DFT results

| crystal | system | functional | remark | result |
|---|---|---|---|---|
| a free-standing (011) film of 8 cation layers cut from polar orthorhombic (Pca21) ZrO2 | polar axis c, at +3% biaxial strain, with 1 × (OH⁻ added on the positive face and H⁺ added on the negative face) per 40 Å² cell | r2SCAN+rVV10 | not checked against measurements | mean Bader charge of the cations in cation layer 1 from the face the polarization points toward 2.63 e; mean Bader charge of the cations in cation layer 2 from the face the polarization points toward 2.66 e; mean Bader charge of the cations in cation layer 3 from the face the polarization points toward 2.67 e; mean Bader charge of the cations in cation layer 4 from the face the polarization points toward 2.67 e; mean Bader charge of the cations in cation layer 5 from the face the polarization points toward 2.68 e; mean Bader charge of the cations in cation layer 6 from the face the polarization points toward 2.67 e |
| free-standing (201) slab of antipolar orthorhombic (Pbca) Hf₀.₅Zr₀.₅O₂ with 3 cation layers | indexed with a = 10.0 Å, b = 5.2 Å, c = 5.1 Å, alternating Hf/Zr layers, no adsorbates | r2SCAN+rVV10 | not checked against measurements; the film left that phase as it relaxed, and what it became depends on the search | mean cation q_Bader (cation layer 1 from the higher-E_vac face) 2.59 e; mean cation q_Bader (cation layer 2 from the higher-E_vac face) 2.64 e; mean cation q_Bader (cation layer 3 from the higher-E_vac face) 2.59 e |
| isolated slab with 8 metal-atom layers built from bulk ferroelectric Pca21 HfO₂ in the (010) orientation | polar axis ∥ c, surface O-to-F exchange (2 F per O) at a coverage of 2 exchanged O per 26 Å² on each face | r2SCAN+rVV10 | not checked against measurements | mean cation q_Bader (cation layer 1 from the surface, two-face average) 2.75 e; mean cation q_Bader (cation layer 2 from the surface, two-face average) 2.67 e; mean cation q_Bader (cation layer 3 from the surface, two-face average) 2.66 e; mean cation q_Bader (cation layer 4 from the surface, two-face average) 2.66 e |